Calculated properties

Formula  Case  Method  Remark  Peak force opposing the fragment's departure [eV/Å]  Upward displacement of the departing fragment at the peak retarding force [Å]
fluorinated anatase TiO2(101), with 5.2 terminal F and 5.2 bridging F per nm²  recoil ejection of TiF from the surface, kick along the outward normal to the group TiF as a whole with ligands that it shared with its neighbours, which has 5 Ti-O and 1 F-Ti bonds to the surface and whose Ti lies 2.80 Å below the highest atom, 1.16 nm² cell at 0 K, one trajectory after a recoil of 24.8 eV, the departing fragment being the kicked atoms with any ligands that hung on them, less any that have broken away  r2SCAN molecular dynamics  -  6.88  1.41
amorphous HfO₂ (6.7 OH per nm²) after substitution of Cl for OH at 1.7 per nm²  recoil ejection of HfCl from the surface, 13.71 eV recoil along the outward surface normal applied to HfCl as a unit, bridging ligands included, 6 Hf-O and 1 Cl-Hf surface bonds, Hf 3.57 Å beneath the topmost atom, 1.19 nm² supercell, T = 0 K, single MD trajectory, fragment taken as the kicked atoms with any ligands carried along, less any that detached  r2SCAN molecular dynamics  may be off, as the trajectory didn't conserve energy well; a learned potential made the glass  7.76  0.69